PBEsol+D3 gives Sn₂GeSiO₈ [I4̄] a calculated smallest direct gap of 1.428 eV.
PBE+U predicts that CsCuMnF₅ [Imma] has a formation energy from the elements of -2.61 eV atom⁻¹.
r2SCAN meta-GGA predicts that TaWN2 [Pmm2] (+0.75% biaxial strain in the (001) plane) has a volume per atom of 10.6 Å³/atom.
PET-OMat-S (machine-learned potential) predicts that AgNiAsI [R3m] (remark: without LO-TO splitting) has a highest phonon wavenumber at q = 0 (without LO–TO splitting) of 187 cm⁻¹.